First-principles data

a-InGaO (In:Ga = 1:1), O atom (neighbours Ga at 1.86 Å (which has 4 O), In at 2.19 Å (5 O), In at 2.21 Å (6 O), In at 2.45 Å (6 O); 2.72 Å from the defect) at interstitial H (charge -1; as H on metal; nearest metals In at 1.8 Å, In at 2.1 Å, In at 3.1 Å, Ga at 3.3 Å and Ga at 3.3 Å)
functional: LAK on r2SCAN geometries
remark: such values missed their lab check; a learned potential made the glass; usually not the lowest form at this charge; includes a lasting rearrangement of the glass
¹⁷O QCC (C_Q): -3.68 MHz
electric-field-gradient (EFG) asymmetry η: 0.47

amorphous indium gallium zinc oxide with an atomic ratio of In:Ga:Zn = 2:1:3, O atom (bonded to 2 In and 2 Zn at 1.97 to 2.15 Å), melt-quench model no. 7, without defects
functional: r²SCAN
remark: such values missed their lab check; a learned potential made the glass
¹⁷O QCC (C_Q): 2.03 MHz
electric-field-gradient (EFG) asymmetry η: 0.62

amorphous In-Ga-Zn oxide (In:Ga:Zn = 3:2:1), O atom (bonded to 1 In, 1 Ga and 2 Zn; 3.60 Å from the defect) at an O vacancy holding one H (charge +1; as H on metal; the missing O was bonded to 1 In, 2 Ga and 1 Zn; nearest metals Ga at 1.9 Å, In at 2.4 Å, Zn at 2.5 Å, Ga at 2.6 Å and Ga at 3.5 Å)
functional: r²SCAN
remark: such values missed their lab check; a learned potential made the glass
¹⁷O QCC (C_Q): 1.98 MHz
electric-field-gradient (EFG) asymmetry η: 0.81

amorphous indium gallium zinc oxide with an atomic ratio of In:Ga:Zn = 1:3:2, O atom (bonded to 2 In and 1 Ga; to 1 In and 2 Ga without the defect; 2.47 Å from the defect) at interstitial H (charge -1; as H on metal; nearest metals In at 1.8 Å, In at 2.3 Å, Ga at 2.4 Å, Ga at 2.7 Å and Ga at 3.1 Å)
functional: HSE06 on r2SCAN geometries
remark: such values missed their lab check; a learned potential made the glass; usually not the lowest form at this charge; includes a lasting rearrangement of the glass
¹⁷O QCC (C_Q): 4.94 MHz

a-InGaO (In:Ga = 2:1), O atom (neighbours In at 2.04 Å (which has 5 O), In at 2.09 Å (6 O), In at 2.13 Å (5 O); 2.42 Å from the defect) at interstitial H (charge -1; as H on metal; nearest metals In at 1.8 Å, In at 2.0 Å, In at 3.0 Å, In at 3.4 Å and Ga at 3.5 Å)
functional: HSE06 on r2SCAN geometries
remark: such values missed their lab check; a learned potential made the glass; usually not the lowest form at this charge; includes a lasting rearrangement of the glass
¹⁷O QCC (C_Q): 7.05 MHz
electric-field-gradient (EFG) asymmetry η: 0.17

a-GaZnO (Ga:Zn = 2:1), O atom (bonded to 3 Ga; to 2 Ga and 1 Zn without the defect; 3.03 Å from the defect) at an O vacancy (charge +2; the missing O was bonded to 2 Ga and 1 Zn; nearest metals Ga at 1.9 Å, Ga at 2.2 Å, Zn at 2.5 Å, Ga at 3.4 Å and Ga at 3.5 Å)
functional: r²SCAN
remark: such values missed their lab check; a learned potential made the glass
¹⁷O QCC (C_Q): 5.03 MHz
electric-field-gradient (EFG) asymmetry η: 0.26

a-GaZnO (Ga:Zn = 1:1), O atom (bonded to 2 Ga and 2 Zn; 3.83 Å from the defect) at an O vacancy with one H 2.4 Å away (charge -1; as H on metal; the missing O was bonded to 1 Ga and 2 Zn; the metals nearest to the vacant site are Ga at 1.4 Å, Zn at 1.6 Å, Zn at 1.7 Å, Ga at 3.3 Å and Ga at 3.4 Å)
functional: LAK on r2SCAN geometries
remark: such values missed their lab check; a learned potential made the glass; metals trap two of the electrons
¹⁷O QCC (C_Q): -2.53 MHz

amorphous indium gallium zinc oxide with an atomic ratio of In:Ga:Zn = 4:1:1, O atom (bonded to 3 In; 3.14 Å from the defect) at an O vacancy holding two H (charge +2; as one H on metal and a hydroxyl; the missing O was bonded to 4 In; nearest metals In at 2.1 Å, In at 2.3 Å, In at 2.5 Å, In at 2.6 Å and Ga at 3.3 Å)
functional: LAK on r2SCAN geometries
remark: such values missed their lab check; a learned potential made the glass
¹⁷O QCC (C_Q): 5.54 MHz

Ga$_2$O$_3$ in the amorphous state, O atom (bonded to 3 Ga; 3.55 Å from the defect) at interstitial H (charge -1; as a hydroxyl; nearest metals Ga at 2.4 Å, Ga at 2.5 Å, Ga at 2.6 Å, Ga at 2.6 Å and Ga at 2.9 Å)
functional: HSE06 on r2SCAN geometries
remark: such values missed their lab check; a learned potential made the glass; metals trap two of the electrons; includes a lasting rearrangement of the glass
¹⁷O QCC (C_Q): 4.88 MHz

a-InZnO (In:Zn = 1:5), O atom (bonded to 3 In and 1 Zn at 2.05 to 2.29 Å), melt-quench model no. 5, without defects
functional: HSE06 on r2SCAN geometries
remark: such values missed their lab check; a learned potential made the glass
¹⁷O QCC (C_Q): 2.49 MHz

amorphous indium gallium zinc oxide with an atomic ratio of In:Ga:Zn = 1:1:4, O atom (bonded to 4 Zn; 3.45 Å from the defect) at an O vacancy (charge 0; the missing O was bonded to 1 Ga and 2 Zn; nearest metals Ga at 1.5 Å, Zn at 1.7 Å, Zn at 2.2 Å, Zn at 3.1 Å and Zn at 3.2 Å)
functional: HSE06 on r2SCAN geometries
remark: such values missed their lab check; a learned potential made the glass; the sign means little, as η is near 1
¹⁷O QCC (C_Q): -1.32 MHz

a-GaZnO (Ga:Zn = 1:5), O atom (bonded to 4 Zn; 3.30 Å from the defect) at interstitial H (charge -1; as H on metal; nearest metals Zn at 1.6 Å, Zn at 1.6 Å, Zn at 2.8 Å, Zn at 2.9 Å and Zn at 3.2 Å)
functional: HSE06 on r2SCAN geometries
remark: such values missed their lab check; a learned potential made the glass; usually not the lowest form at this charge; includes a lasting rearrangement of the glass
¹⁷O QCC (C_Q): 2.46 MHz

InGaZnO$_4$ in the amorphous state, O atom (bonded to 2 Ga and 1 Zn; 3.20 Å from the defect) at an O vacancy (charge +2; the missing O was bonded to 1 In and 2 Zn; nearest metals Zn at 2.0 Å, In at 2.2 Å, Zn at 2.4 Å, Ga at 2.7 Å and Ga at 2.7 Å)
functional: HSE06 on r2SCAN geometries
remark: such values missed their lab check; a learned potential made the glass
¹⁷O QCC (C_Q): 5.92 MHz

a-InGaO (In:Ga = 3:1), O atom (bonded to 2 In and 1 Ga; 2.95 Å from the defect) at an O vacancy holding one H (charge -1; as H on metal; the missing O was bonded to 3 In and 1 Ga; nearest metals In at 2.1 Å, In at 2.2 Å, Ga at 2.5 Å, In at 2.7 Å and In at 3.6 Å)
functional: HSE06 on r2SCAN geometries
remark: such values missed their lab check; a learned potential made the glass; it may ionize in a larger cell; metals trap two of the electrons, and in HSE06 such forms are almost never as stable as charge +1
¹⁷O QCC (C_Q): 5.36 MHz

amorphous In-Ga-Zn oxide (In:Ga:Zn = 1:3:6), O atom (bonded to 1 Ga and 2 Zn; 3.67 Å from the defect) at an O vacancy holding one H (charge -1; as H on metal; the missing O was bonded to 2 Ga and 2 Zn; nearest metals Zn at 1.8 Å, Zn at 2.2 Å, Ga at 2.7 Å, Ga at 3.1 Å and Ga at 3.4 Å)
functional: HSE06 on r2SCAN geometries
remark: such values missed their lab check; a learned potential made the glass; it may ionize in a larger cell; metals trap two of the electrons, and in HSE06 such forms are almost never as stable as charge +1
¹⁷O QCC (C_Q): 4.63 MHz

amorphous In-Zn oxide (In:Zn = 2:1), O atom (bonded to 3 In and 1 Zn; 3.99 Å from the defect) at interstitial H (charge -1; as a hydroxyl; nearest metals Zn at 2.4 Å, In at 2.8 Å, In at 2.9 Å, In at 3.0 Å and In at 3.1 Å)
functional: LAK on r2SCAN geometries
remark: such values missed their lab check; a learned potential made the glass; metals trap two of the electrons, and in HSE06 such forms are almost never as stable as charge +1
¹⁷O QCC (C_Q): 2.09 MHz